Task: estimate the MACE-MPA-0 (machine-learned potential) result for GaNi7P2(100) surface (I4/mmm, No. 139) (t_film = 3.6 Å).
Answer: surface energy γ 1.7 J m-2